NaBeAs (P63/mmc, No. 194), Pb dopant on a Na site, 1 in 8; r2SCAN (remark: doubtful); total spin magnetic moment of the cell: 0.375 μ_B; largest atomic spin magnetic moment: 0.048 μ_B